Crystal & Theory & Result \\
\hline
As2O5(100) [P212121] deposited on ZnS(100) [F-43m] & r²SCAN+rVV10 with HSE06 band edges & valence band offset E_v(As2O5) − E_v(ZnS) -2.10 eV; conduction band offset E_c(As2O5) − E_c(ZnS) -1.71 eV \\
P4/nmm Ba2OTe(001) on P-3m1 SrZn2P2(0001) & r²SCAN+rVV10 with HSE06 band edges & valence band offset E_v(Ba2OTe) − E_v(SrZn2P2) -0.615 eV; conduction band offset E_c(Ba2OTe) − E_c(SrZn2P2) 0.356 eV \\
ZrSe3(001) [P21/m] deposited on Ta3N5(001) [Cmcm] & r²SCAN+rVV10 with HSE06 band edges & valence band offset E_v(ZrSe3) − E_v(Ta3N5) -0.208 eV; conduction band offset E_c(ZrSe3) − E_c(Ta3N5) -1.50 eV \\
AlAs(110) [F-43m] deposited on ScAlO3(100) [Pnma] & r²SCAN+rVV10 with HSE06 band edges & valence band offset E_v(AlAs) − E_v(ScAlO3) 3.03 eV; conduction band offset E_c(AlAs) − E_c(ScAlO3) -1.53 eV \\
SnO2(100) [P42/mnm] deposited on CaZn2P2(10-11) [P-3m1] & r²SCAN+rVV10 with HSE06 band edges & valence band offset E_v(SnO2) − E_v(CaZn2P2) -3.47 eV; conduction band offset E_c(SnO2) − E_c(CaZn2P2) -2.12 eV \\
MnTe(11-20) [P63/mmc] deposited on CdUO4(010) [Cmmm] & r²SCAN+rVV10 with HSE06 band edges & valence band offset E_v(MnTe) − E_v(CdUO4) 2.71 eV; conduction band offset E_c(MnTe) − E_c(CdUO4) 0.276 eV \\
R-3m YOF(0001) on R-3m Sr2NBr(0001) & r²SCAN+rVV10 with HSE06 band edges & valence band offset E_v(YOF) − E_v(Sr2NBr) -1.45 eV; conduction band offset E_c(YOF) − E_c(Sr2NBr) 2.34 eV \\
SrCN2(11-20) [R-3m] deposited on Al2O3(01-12) [R-3c], fit 2 & r²SCAN+rVV10 with HSE06 band edges & valence band offset E_v(SrCN2) − E_v(Al2O3) 1.42 eV; conduction band offset E_c(SrCN2) − E_c(Al2O3) -2.37 eV \\